Simulation summary

compound & space group & system & theory & result \\
\hline
Co$_{7}$Ge$_{2}$ & #12 & - & r2SCAN & largest atom-resolved magnetic moment 1.75 μ_B; μ_0M_s 1.25 T; absolute spin polarisation at the Fermi level 65 %; magnetic energy difference ΔE = E$_{other}$ − E$_{FM}$ (lowest-energy other order) 33 meV per magnetic atom \\
Ca3AgAlAs2Se2 & P21/c & - & HSE06 & total magnetic moment per atom 0.00 μB per atom \\
GdAg4Cu4In3Ga4TeSe15 & P1 & - & HSE06 & calculated band-gap energy 1.04 eV \\
Ba3Sc2O5Cl2 & I4/mmm & - & HSE06 & calculated band-gap energy 5.25 eV \\
PtIn & #12 & - & r2SCAN & total magnetic moment per atom 0.00 μB per atom \\
Cs₁₅NaPd₈I₁₆Cl₃₂ & Imm2, No. 44 & - & HSEsol & calculated band-gap energy 1.95 eV \\
MgFeO$_{2}$ & #38 & - & r2SCAN+U & E$_{form}$ -2.18 eV atom⁻¹ \\
CuPd$_{2}$WTe$_{4}$ & #111 & (102) surface & r2SCAN+rVV10 & surface formation energy 0.73 J m-2 \\